Calculated properties

Calculations on the intermediate in the aqueous cleavage of the B-O bond of B(OH)F-OSi(OH)3 (a cluster model of borosilicate glass) by F⁻ (3 further explicit waters, etchant at 1 mol/L, associative path; at this point: adduct) with B3LYP-D4/C-PCM yield a B-O distance (bond to the leaving group) of 1.436 Å.

With B3LYP-D4/C-PCM, we obtain for the intermediate in the aqueous cleavage of the B-O bond of [B(OH)3-OSiH3]⁻ (a cluster model of borosilicate glass) by HF with H3O⁺ (3 further explicit waters, etchant at 1 mol/L, its parts already together, dissociative path; at this point: with the bond broken and nothing in its place) a B-O distance (bond to the leaving group) of 3.514 Å.

Calculations on the reactant complex of the gas-phase ligand exchange Ir(acac)(CO)2 + BCl3 → IrCl(CO)2 + BCl2OC(CH3)(CHC(CH3)(O)) (singlet; acac: acetylacetonate) with ωB97X-D3(BJ) yield a B-O distance (bond that the reaction forms) of 1.55 Å and a B-O Mayer bond order (bond that the reaction forms) of 0.66.

With B3LYP-D4/C-PCM, we obtain for aqueous [B(OH)2(OOH)-OH]⁻ (prior to attack on the bond marked by the dash) a B-O distance (bond to the leaving group) of 1.461 Å.